Calculated properties

formula; space group; system; functional; remark; result
Al3Li; Pm-3m; Al-site vacancy complexed with interstitial C, in a hole beside the vacant site; PBEsol + defect scattering theory; not checked against measurements; residual resistivity increase per at.% of defects, dilute limit 11.1 μΩ cm per at.%
TiSi2; Fddd; interstitial C next to a vacancy of Si, with a the shortest axis and c the longest; LAK + defect scattering theory; not checked against measurements; average residual resistivity per at.% over crystal directions, dilute limit 23.4 μΩ cm per at.%
ZrSi2; Cmcm; Zr-site vacancy complexed with interstitial N; PBEsol + defect scattering theory; not checked against measurements; average residual resistivity per at.% over crystal directions, dilute limit 76.2 μΩ cm per at.%
Cu2Al3; P-3m1; interstitial Cl, displacing one Cu atom from its lattice site; r²SCAN + defect scattering theory; "not checked against measurements; less reliable, as a host atom has left its site"; "average residual resistivity per at.% over crystal directions, dilute limit 33.0 μΩ cm per at.%; a-axis residual resistivity per atomic percent in the dilute limit 29.8 μΩ cm per at.%; out-of-plane (c-axis) residual resistivity per at.%, dilute limit 39.3 μΩ cm per at.%"
Mo5Si3; I4/mcm; Mo-site vacancy complexed with interstitial N, vacancy on the 16k Mo site, in a hole beside the vacant site; r²SCAN + defect scattering theory; not checked against measurements; "average residual resistivity per at.% over crystal directions, dilute limit 58.5 μΩ cm per at.%; a-axis residual resistivity per atomic percent in the dilute limit 56.7 μΩ cm per at.%; out-of-plane (c-axis) residual resistivity per at.%, dilute limit 62.2 μΩ cm per at.%"
CaSi2; R-3m; rearranged defect that began as C on Ca's site; RPBE + defect scattering theory; "not checked against measurements; a host atom left its site as it relaxed"; average residual resistivity per at.% over crystal directions, dilute limit 117 μΩ cm per at.%
Al3Ti; I4/mmm; interstitial C next to a vacancy of Al, vacancy on the 2b Al site, D022 structure; LAK + defect scattering theory; "not checked against measurements; another form has nearly the same energy"; average residual resistivity per at.% over crystal directions, dilute limit 13.3 μΩ cm per at.%
W5Si3; I4/mcm; N at a vacancy of W near W on Si's site, replacing one 8h Si atom; r²SCAN + defect scattering theory; "not checked against measurements; spin-orbit coupling would change it"; "average residual resistivity per at.% over crystal directions, dilute limit 89.7 μΩ cm per at.%; a-axis residual resistivity per atomic percent in the dilute limit 87.8 μΩ cm per at.%; out-of-plane (c-axis) residual resistivity per at.%, dilute limit 93.6 μΩ cm per at.%"
Au; Fm-3m; single vacancy complexed with interstitial C; r²SCAN + defect scattering theory; -; residual resistivity increase per at.% of defects, dilute limit 10.3 μΩ cm per at.%
Ru; P6_3/mmc; single vacancy complexed with interstitial N; r²SCAN + defect scattering theory; -; "average residual resistivity per at.% over crystal directions, dilute limit 9.65 μΩ cm per at.%; a-axis residual resistivity per atomic percent in the dilute limit 10.3 μΩ cm per at.%; out-of-plane (c-axis) residual resistivity per at.%, dilute limit 8.37 μΩ cm per at.%"
Al5W; P6_322; Al-site vacancy complexed with interstitial N, Al vacancy on the 2d site; r²SCAN + defect scattering theory; "not checked against measurements; only the initial slope, as a whole at.% may add far less; probably only metastable against splitting into two defects"; "average residual resistivity per at.% over crystal directions, dilute limit 56.2 μΩ cm per at.%; a-axis residual resistivity per atomic percent in the dilute limit 51.3 μΩ cm per at.%; out-of-plane (c-axis) residual resistivity per at.%, dilute limit 66.1 μΩ cm per at.%"
Al3Zr; I4/mmm; Al-site vacancy complexed with interstitial O, D0_23 phase, vacant Al 4d site; RPBE + defect scattering theory; not checked against measurements; average residual resistivity per at.% over crystal directions, dilute limit 32.0 μΩ cm per at.%
CuAl2; I4/mcm; Al-site vacancy complexed with interstitial O; LAK + defect scattering theory; not checked against measurements; average residual resistivity per at.% over crystal directions, dilute limit 13.4 μΩ cm per at.%
CuAl; C2/m; N at a vacancy of Cu near Cu on Al's site, replacing one 4i Al atom whose nearest neighbor is Cu at 2.50 Å, cell with β = 125°; LAK + defect scattering theory; not checked against measurements; average residual resistivity per at.% over crystal directions, dilute limit 26.3 μΩ cm per at.%
Ag; Fm-3m; single vacancy complexed with interstitial C; LAK + defect scattering theory; -; residual resistivity increase per at.% of defects, dilute limit 10.7 μΩ cm per at.%
Ni5Al3; Cmmm; Ni-site vacancy complexed with interstitial O, empty 2a Ni site, cell setting where a < b; LAK + defect scattering theory; not checked against measurements; average residual resistivity per at.% over crystal directions, dilute limit 35.1 μΩ cm per at.%